## α-tellurium(IV) oxide [P41212], Na_i
r2SCAN results
remark: this charge state isn't settled
d_min(Na–O), q = -1: 2.15 Å

## interstitial H near the interface of SiO2 on Si0.5Ge0.5(001) strained to Si, 2.1 Å into the Si0.5Ge0.5 from interface 1, bonded to 2 Si at charge +1, bonded to 1 Si at charge -1
HSE06 results
remark: one site in one model; shallow levels aren't counted; its depth differs with its charge
thermodynamically stable charge state for EF at the Si0.5Ge0.5 valence band maximum: 1 e
q (EF at Si0.5Ge0.5 CBM): -1 e

## Ir(CO)3* + AlH3Cl* → IrH(CO)3* + AlH2Cl* on IrAl(110) (Al/Ir termination)
r²SCAN+rVV10//rev-vdW-DF2 results
remark: the same calculation in rev-vdW-DF2 missed its lab check; a bond is so stretched that an adsorbate may be little more than its pieces
barrier height from the separately adsorbed reactants: 0.83 eV

## free pair of neutral nickel and tellurium atoms, lowest electronic state found, classical scattering, repulsive part of the potential, vs. center-of-mass energy
scalar-relativistic ωB97M-V results
remark: not checked against measurements
momentum-transport cross section for collisions at 100 eV: 4.32 Å²
momentum-transport cross section for collisions at 300 eV: 2.79 Å²
momentum-transport cross section for collisions at 1000 eV: 1.53 Å²
momentum-transport cross section for collisions at 3000 eV: 0.811 Å²

## SiFI3 on the silicon-terminated PtSi(011) surface, Miller index referred to axes b < a < c
optB88-vdW//rev-vdW-DF2 results
remark: the same calculation in rev-vdW-DF2 missed its lab check; a pose with a barely broken bond is lower; some starts fell apart, so it may be short-lived
adsorption energy (negative values indicate binding): -0.77 eV
formation energy referenced to gas-phase HF, SiH4, HI and H2: -4.04 eV

## C5H5 adsorbate layer on the copper (111) surface, supercell area of 0.9 nm²
rev-vdW-DF2 results
electron work function at a surface coverage of 1.1 nm⁻²: 4.28 eV
q_Bader per adsorbate (average, 1.1 nm⁻²): -0.28 e
electron work function at a surface coverage of 2.2 nm⁻²: 4.02 eV
q_Bader per adsorbate (average, 2.2 nm⁻²): -0.35 e
electron work function at a surface coverage of 3.3 nm⁻²: 4.13 eV
q_Bader per adsorbate (average, 3.3 nm⁻²): -0.37 e

## the gas-phase dissociative electron attachment e⁻ + Ta(NEt2)2 → Ta(NEt2)⁻ + NEt2
B2GP-PLYP-D3(BJ)//ωB97X-D3(BJ) results
remark: not checked against measurements
thermochemical onset at 0 K: 4.05 eV

## the gas-phase dissociative ionization e⁻ + GaH3(AsH3) → GaH3⁺ (as loosely held pieces) + AsH3 + 2 e⁻
ωB97M-V//ωB97X-D3(BJ) results
remark: not checked against measurements
thermochemical onset at 0 K: 10.58 eV

## an N dangling bond (backed by two Si and one Ga) near the interface of Si3N4 on the polar faces of Al0.25Ga0.75N, 1.4 Å into the amorphous Si3N4 from interface 1, the metal face, (0001), of Al0.25Ga0.75N against Si3N4
TASK results
remark: one site in one model; one charge is only metastable; the glass itself may hold the carrier; the same calculation in HSE06 missed its lab check
trap energy ET − EV for the 0/-1 transition, with respect to the Al0.25Ga0.75N valence band: 0.31 eV

## aqueous C6H13NO4, singlet, protonated at alcohol O ×2 and amine N; ligand, in any protonation state: bicinate
B3LYP-D4/C-PCM with no outer waters results
highest normal-mode frequency (harmonic): 3802 cm⁻¹

## gas-phase reaction Zr(NMe2)2(OiPr)2 → Zr(NMe2)2(OiPr) + OiPr
PBE0-D3(BJ) results
remark: not checked against measurements
bond dissociation enthalpy, ΔH_298: 466.1 kJ mol⁻¹
reaction entropy at 298 K and 1 bar: 186 J/(mol K)

## cubic intermetallic Zr3Al [Pm-3m], Zr–Al vacancy pair
r2SCAN results
remark: not checked against measurements
Eb (Al vacancy and Zr vacancy, isolated defects minus complex): 0.20 eV

## clean Ru(0001), band of the umbrella of CH3 bonded to O (one mode per cell) at the reacting site before the step OMe* + H* → MeOH (earlier: MeOH dissociates at a bond to H), 1.0 nm² surface cell
PBEsol results
remark: not checked against measurements
IR intensity per cell from the dynamic dipole normal to the surface: 2.0 km/mol

## β-Si3N4(0001) with 6.0 NH2 and 6.0 NH per nm², reaction N-Hf(NMe2)3* + NH3 → N-Hf(NH2)(NMe2)2* + HNMe2 (co-reactant's ligand exchange; following N-H* + Hf(NMe2)4 → N-Hf(NMe2)3* + HNMe2; the grafted Hf is bonded to one NH and one NH2 of the surface), 1.50 nm² cell
transition-state theory on HSE06-D3(BJ)//r²SCAN+rVV10 results
remark: r2SCAN+rVV10 missed its lab check on barriers
lg(r/s⁻¹) per free surface site, gas → TS, 1 Torr, 100 °C: 0.1
lg(r/s⁻¹) per free surface site, gas → TS, 1 Torr, 200 °C: 0.5
lg(r/s⁻¹) per free surface site, gas → TS, 1 Torr, 300 °C: 0.8
lg(r/s⁻¹) per free surface site, gas → TS, 1 Torr, 400 °C: 1.1
log10[k(100 °C)/s⁻¹], starting from the adsorbed state: 2.3
log10[k(200 °C)/s⁻¹], starting from the adsorbed state: 4.5

## As_2O≡Ga• defect near the interface of Al2O3 on cation-ended In0.5Ga0.5As(001), 0.5 Å into the In0.5Ga0.5As from interface 2, the lower cation-terminated (001) face of In0.5Ga0.5As against Al2O3, total charge +1, reaction: Ga-H → bare Ga + H in a nearby bond
HSE06 results
remark: one path at one site in one model; the bonds that change differ from those named; an end point may not be fully relaxed; the products have a lower arrangement; not checked against measurements
energy of the final state relative to the neutral passivated site alone and a hole at the valence edge of In0.5Ga0.5As: 0.83 eV

## reactant complex of the gas-phase protolysis Si(CH3)3(N(CH3)2) + HCOOH → Si(CH3)3(OCHO) + HN(CH3)2, singlet state
PW6B95-D3(BJ)//ωB97X-D3(BJ) results
remark: not checked against measurements
enthalpy minus the summed enthalpies of the isolated reactants, all at 298 K: -44.2 kJ mol⁻¹

## (CH3)2AlCl adsorbed on unterminated IrO2(110), adsorbed as the whole molecule, 0.83 per square nanometre
r²SCAN+rVV10 results
remark: the thin slab distorts; at best metastable, as a reacted form is lower in r2SCAN+rVV10
net charge of the adsorbed species by Bader partitioning: 0.33 e
ΔΦ_ads: 0.11 eV

## amorphous InZnO_x (In/Zn = 2/1), O atom (of a hydroxyl; neighbours In at 2.19 Å (which has 5 O), In at 2.25 Å (6 O), In at 2.42 Å (6 O); H at 0.979 Å; 0.98 Å from the defect) at an O vacancy holding two H (charge +2; as one H on metal and a hydroxyl; the missing O was bonded to 4 In; nearest metals In at 2.1 Å, In at 2.2 Å, In at 2.7 Å, In at 3.1 Å and In at 3.5 Å)
r²SCAN ΔSCF results
remark: a learned potential made the glass; without the cell's charged background, about 0.2 eV higher per unit of positive charge
O 1s core-level shift (CLS) from the mean O binding energy in the pristine film: 1.44 eV

## c-elemental silicon, C_Si-N_i complex, global-minimum configuration found for each charge state
HSE06 results
change in charged-state formation energy at EF = VBM, q = +1, hydrostatic ΔV/V = -1.5%: -174 meV
change in charged-state formation energy at EF = VBM, q = +1, hydrostatic ΔV/V = +1.5%: 168 meV
ΔEf at -2% biaxial strain in the (001) plane, lowest-energy defect orientation, q = +1, EF = E_VBM: -591 meV
ΔEf at +2% biaxial strain in the (001) plane, lowest-energy defect orientation, q = +1, EF = E_VBM: 248 meV
formation energy at -1% strain under [110] uniaxial stress relative to the unstrained crystal, charge state +1, energetically most favourable orientation, Fermi level at the valence band maximum: -153 meV
formation energy at +1% strain under [110] uniaxial stress relative to the unstrained crystal, charge state +1, energetically most favourable orientation, Fermi level at the valence band maximum: 47 meV

## an interstitial H2 molecule in amorphous In-Ga-Zn oxide (In:Ga:Zn = 3:1:2), mean over sites beside voids
DD-PBE0 + transition-state theory with r²SCAN prefactors results
remark: a learned potential made the glass; not checked against measurements
decimal logarithm of the per-second rate of the lowest-barrier step from H2 to a metal-bonded H plus a hydroxyl group at 100 °C, charge 0: 4.9
decimal logarithm of the per-second rate of the lowest-barrier step from H2 to a metal-bonded H plus a hydroxyl group at 250 °C, charge 0: 6.9
decimal logarithm of the per-second rate of the lowest-barrier step from H2 to a metal-bonded H plus a hydroxyl group at 400 °C, charge 0: 7.9

## one Zr atom on free-standing graphene with a 21.8° tilt boundary of pentagons and heptagons, where it lands
r²SCAN+rVV10 results
remark: this method missed its lab check
d⊥ from the sheet mid-plane: 1.65 Å

## Cl⁺ fragment ion production via e⁻ + InCl2(NH3) → InCl(NH3) + Cl⁺ + 2e⁻ in the gas phase
PBE0-D3(BJ)//ωB97X-D3(BJ) results
remark: not checked against measurements
thermochemical onset at 0 K: 15.32 eV

## a-SiO2 (4.1 OH/nm²), tricarbonyl(1,3-cyclohexadiene)ruthenium adsorbed, surface cell area 1.45 nm²
HSE06-D3(BJ)//r²SCAN+rVV10 results
remark: not checked against measurements; one patch of a glass that a learned potential made; the slab has a lower form
molecular adsorption energy, E(surface + molecule) − E(surface) − E(molecule): -1.04 eV

## wurtzite GaN [P63mc], vacancy of N, charge +3, atom: N with 4 Ga at 1.87 to 1.99 Å, 3.2 Å from the defect
PBEsol ΔSCF on r²SCAN geometries results
remark: such values missed their lab check
N 1s core-electron binding energy shift (ΔCEBE) relative to the pristine lattice: 1.32 eV